Simulation summary

We ran LAK on r2SCAN geometries on a Zn atom (bonded to 4 O; to 5 O without the defect; 2.39 Å from the defect) at an O vacancy holding one H (charge +1; as H on metal; the missing O was bonded to 1 In, 1 Ga and 2 Zn; nearest metals In at 2.0 Å, Zn at 2.3 Å, Zn at 2.4 Å, Ga at 2.7 Å and Zn at 3.5 Å) in amorphous In-Ga-Zn oxide (In:Ga:Zn = 1:1:2) (remark: such values missed their lab check; a learned potential made the glass; includes a lasting rearrangement of the glass) and found that its ⁶⁷Zn quadrupole coupling constant (C_Q) is -21.3 MHz.
When Ni(tmeda)Cl2 adsorbed on Al/Ni-terminated NiAl(110) precovered with 6.1 Cl per nm² (1.64 nm² cell, tmeda: tetramethylethylenediamine) is calculated with rev-vdW-DF2 (remark: the search may have missed a lower arrangement of the layer), the nearest surface Al distance from adsorbate Cl is 2.33 angstrom, the r$_{max}$(Ni–N), adsorbate-internal bonds is 2.04 angstrom, the r$_{max}$(C–N), adsorbate-internal bonds is 1.49 angstrom, the C–C bond length in the adsorbate is 1.51 angstrom and the r$_{max}$(Ni–Cl), adsorbate-internal bonds is 2.28 angstrom.
We ran DFT-r2SCAN on an extra Cu atom in amorphous La2Si2O7 (charge +2, Fermi level at mid-gap, mean over cells' lowest sites) (remark: not checked against measurements; a learned potential made the glass) and found that its solution energy with bulk copper as the reference state is 1.42 eV and its dissolution energy with respect to a free Cu atom is -2.48 eV.
We ran PBE0-D4//rev-vdW-DF2 on the sublimation 1/2 Nb2(C6H7P)4Cl8(s) → NbC12Cl4H14P2(g) (C6H7P has SMILES Pc1ccccc1) (molecular crystal, space group Pbca, 4 formula units per primitive cell) (remark: the same calculation in rev-vdW-DF2 missed its lab check on differences between like compounds) and found that its ΔE$_{sub}$ (static, no vibrations) is 182.7 kJ mol⁻¹ and its ΔH$_{subl}$ at 298 K (est., static energy less 2RT) is 177.8 kJ mol⁻¹.
When ion-pair production in the gas phase (e + InF$_{2}$I → InFI⁺ + F⁻ + e) is calculated with B2GP-PLYP-D3(BJ)//ωB97X-D3(BJ) (remark: not checked against measurements), the thermochemical threshold at 0 K is 9.01 eV.
When an O atom (bonded to 2 In, 1 Ga and 1 Zn; 2.57 Å from the defect) at interstitial H (charge -1; as H on metal; nearest metals Zn at 1.6 Å, Ga at 1.8 Å, In at 3.0 Å, Zn at 3.5 Å and In at 3.5 Å) in a-In–Ga–Zn–O with cation ratio In:Ga:Zn = 2:1:2 is calculated with LAK on r2SCAN geometries (remark: such values missed their lab check; a learned potential made the glass; usually not the lowest form at this charge; includes a lasting rearrangement of the glass), the NQCC C_Q for ¹⁷O is 2.58 MHz.
We ran HISS on the O-site F dopant in amorphous InGaZnO (In/Ga/Zn = 3/1/1) (at an O site originally bonded to In at 2.10 Å, In at 2.18 Å, In at 2.23 Å, In at 2.40 Å) (remark: a learned potential made the glass; not checked against measurements; one site in one model) and found that its V_O filling energy per ½F$_{2}$ (charge 0 vacant, +1 occupied, ε$_{F}$ at the CBM, negative if energy is released) is -4.66 eV and its V_O filling energy per ½F$_{2}$ (charge +2 vacant, +1 occupied, ε$_{F}$ at the CBM, negative if energy is released) is -4.85 eV.
When the gas-phase dissociative ionization e⁻ + SiMe2(OtBu) → SiMe(OtBu) + CH3⁺ + 2 e⁻ is calculated with r2SCAN-D4//ωB97X-D3(BJ) (remark: not checked against measurements), the thermochemical threshold at 0 K is 12.47 eV.
When As on O's site in bixbyite In2O3 [Ia-3] (charge +1) is calculated with DFT-r2SCAN (remark: such values missed their lab check, which had only other elements), the initial-state In 3d core-level shift ΔE$_{B}$ with respect to the perfect crystal for the atom at 3.5 Å from the defect centre is 0.24 eV and the initial-state In 3d core-level shift ΔE$_{B}$ with respect to the perfect crystal for the atom at 4.2 Å from the defect centre is 0.65 eV.
When the reaction Hf(NH)I2* → HfNI2* + H* on Hf/N-terminated HfN(100) is calculated with optB88-vdW//rev-vdW-DF2 (remark: this method puts whole depositions too far uphill; the program warned about an electronic state), the surface reaction energy ΔE, each adsorbate in its own cell is -0.08 eV.
When ScCuSi [#62] (r2SCAN structure, axes b < a < c) is calculated with DFT-r2SCAN, the average Fermi velocity is 3.16 ×10⁵ m/s.
When the etch step (*O)3Sn(OH) + HCl(g) → (*O)3SnCl + H2O(g) (HCl replacing OH; Sn in place of the reacting Si atom) on α-cristobalite SiO2(101) with 4.9 single silanols per nm² (1.63 nm² cell) is calculated with r2SCAN+rVV10 (remark: this method missed its lab check on barriers; a higher saddle may lie on the way; the saddle covers only a later part of the step; the saddle covers only part of the step), the E$_{a}$,rev (from adsorbed products) is 0.21 eV.
We ran LDA + Kubo-Greenwood on PBEsol geometries on randomly placed interstitial O atoms in Al3Zr [I4/mmm] (D023 structure, 2.9 per 100 lattice sites, atoms at rest, averaged over directions) (remark: not checked against measurements) and found that its residual electrical resistivity is 84.6 μΩ·cm and its ratio of residual resistivity ρ$_{0}$ to defect content is 29 μΩ cm per % of sites.
We ran rev-vdW-DF2 on the band of the antisymmetric C-H stretch of CH3 bonded to N (the 2nd highest in wavenumber of 3 such; one mode per cell) at the reacting site after the step N-H* + HfCp(NMe2)3 → N-Hf(C5H5)(NMe2)2* + HNMe2 on NH$_{2}$/NH-terminated β-Si$_{3}$N$_{4}$(0001) (6.0 NH$_{2}$ nm⁻², 6.0 NH nm⁻²) (1.5 nm² cell) (remark: not checked against measurements; the product may have lower forms) and found that its IR intensity per cell with the field normal to the surface is 0.1 km/mol.
When the Σ65 (810)[001] symmetric tilt grain boundary in diamond-cubic Si is calculated with DFT-HSE06 (remark: not checked against measurements), the separation work is 2.56 J m-2.
When I4/mmm Pt2Si(112) with 14.6 O atoms per nm², deposited at random and annealed (mean of 2 samples, 137 Å² surface cell) is calculated with LAK + Boltzmann transport (remark: the same calculation in r2SCAN missed its lab check on pure metals), the diffusivity of surface scattering, 1 - p (0 if perfectly specular) is 0.876, the thickness-normalized surface resistivity contribution, Δρ·t per surface, thick film, current-direction average is 26.25 μΩ cm nm, the one surface's contribution to (ρ − ρ$_{0}$)d in a thick film with current along [11$\bar{1}$] is 24.38 μΩ cm nm and the one surface's contribution to (ρ − ρ$_{0}$)d in a thick film with current along [1$\bar{1}$0] is 28.07 μΩ cm nm.